First-principles data

Formula & Case & Functional & Remark & E$_B$(W 4f7/2) (E$_F$ = 0, calibrated to one experimental line) [eV] & W 4f7/2 BE shift from the substrate signal [eV] \\
\hline
clean W(110) surface & surface W atom (bonded to 10 W, and to 2 C of the adsorbate; 0.1 Å above the adsorbate-free surface's top heavy atom; one of 2 alike) beside intact adsorbed benzotriazole, coverage 0.88 per nm² & PBEsol ΔSCF on r2SCAN+rVV10 geometries & its lab check passed, but had no case like this & 31.30 & -0.09 \\